DFT results

According to r2SCAN+rVV10, polar orthorhombic (Pca21) ZrO2 with Si on 3.12% of the cation sites and uncompensated vacancies on 1.56% of the O sites (stress-free, one quasi-random Zr31SiO63 cell, uniform polarization reversal through the tetragonal structure) has a volume per cation at the transition state of 33.86 Å³ and a calculated bandgap (at the transition state) of 1.46 eV.
At the r2SCAN+rVV10 level, wurtzite GaN containing 8.33 at.% dysprosium relative to total cations (stress-free, one quasi-random Ga44Dy4N48 cell) shows a cell volume divided by the number of cation sites of 23.57 Å³, an axial ratio c/a of 1.614 and an average internal parameter u of 0.3792.
According to r2SCAN+rVV10, AlN:Mg,Ta (25 and 12.5 cat%, respectively), layered hexagonal structure with the layers fixed flat (clamped to the wurtzite phase's (0001) plane at +3% biaxial strain, one quasi-random Al30Mg12Ta6N48 cell) has a cell volume divided by the number of cation sites of 20.59 Å³, an axial ratio c/a of 1.306 and a half the trace of the in-plane stress tensor (tensile positive) of -10.9 GPa.
According to r2SCAN+rVV10, antipolar orthorhombic Pbca ZrO₂ with a tellurium cation fraction of 6.25% (stress-free, one quasi-random Zr30Te2O64 cell) has a cell volume divided by the number of cation sites of 34.01 Å³.